ZrPtNi2Si4 [Pm, No. 6] (at 8 GPa) was studied in PBEsol, where its electronic DOS in a window of about ±0.2 eV centered on the Fermi energy equals 0.357 states/eV per atom.